DFT results

Q: What does DFT (PBEsol) give for Mg<sub>2</sub>HfSiO<sub>6</sub> (#146)?
A: The density ρ is 5.853 g/cm^3, the avg. NN distance r<sub>NN</sub> is 1.879 Å, the length of lattice vector a is 5.058 Å, the c lattice constant is 13.49 Å and the average Hf-site bond length (6 nearest neighbors) is 2.088 Å.

Task: estimate the DFT (PBE) result for FeCoPdNi (#99).
Answer: density ρ 9.326 g/cm^3, avg. NN distance r<sub>NN</sub> 2.479 Å, length of lattice vector a 2.875 Å, c lattice constant 6.027 Å and average Pd-site bond length (14 nearest neighbors) 2.763 Å

Q: What does DFT (PBE) give for ordered Sn<sub>0.5</sub>Ge<sub>0.5</sub> (#194)?
A: The density ρ is 6.353 g/cm^3, the avg. NN distance r<sub>NN</sub> is 2.925 Å, the length of lattice vector a is 4.093 Å, the c lattice constant is 6.895 Å and the minimum distance from Sn to any other atom is 2.925 Å.

Q: What does r2SCAN meta-GGA give for L10 PdAu?
A: The density ρ is 15.56 g/cm^3 and the avg. NN distance r<sub>NN</sub> is 2.834 Å.

Experimentally, BaZrO3 (Pm-3m) has a density of 6.26 g/cm³ (cubic, theoretical (X-ray) density) and a = 4.19 Å.
Q: What does DFT (PBEsol) give for cubic BaZrO<sub>3</sub>?
A: The density ρ is 6.285 g/cm^3, the avg. NN distance r<sub>NN</sub> is 2.263 Å, the length of lattice vector a is 4.181 Å and the average Ba-site bond length (5 nearest neighbors) is 2.956 Å.

Task: estimate the DFT (PBE) result for ZrMo<sub>2</sub>N<sub>3</sub> (#12).
Answer: density ρ 8.361 g/cm^3, avg. NN distance r<sub>NN</sub> 2.163 Å, length of lattice vector a 13.75 Å, lattice parameter b 3.074 Å, c lattice constant 6.409 Å and lattice parameter β (conventional cell) 107.5 deg

Q: What does DFT (PBEsol) give for Sr<sub>2</sub>CaMoO<sub>6</sub> (#225)?
A: The density ρ is 4.891 g/cm^3, the avg. NN distance r<sub>NN</sub> is 2.134 Å, the length of lattice vector a is 8.208 Å and the average Sr-site bond length (12 nearest neighbors) is 2.906 Å.

In the lab, Ge (fcc, Fd-3m) at ambient pressure shows a density of 5.32 g/cm³ (293 K).
Task: estimate the DFT-LDA result for Ge (C2/m) (at 1.5 GPa).
Answer: density ρ 6.814 g/cm^3, avg. NN distance r<sub>NN</sub> 2.845 Å and minimum distance from Ge to any other atom 2.845 Å